Computed values

When tetragonal Ba$_{2}$InO$_{4}$ (I4/mmm, tetragonal) is calculated with BLYP, the theoretical energy gap is 0.00 eV.